Simulation summary

| Compound | System | Functional | Remark | Formation energy of a hydroxyl with two nearby trapped electrons at the most stable site in charge state -1 [eV] |
|---|---|---|---|---|
| interstitial H in amorphous In-Ga-Sn-O with an In:Ga:Sn atomic ratio of 4:1:1 | 155-atom sample no. 2, Fermi level at the conduction band minimum, against ½H2 | r²SCAN | a learned potential made the glass; not checked against measurements; includes a lasting rearrangement of the glass | -0.10 |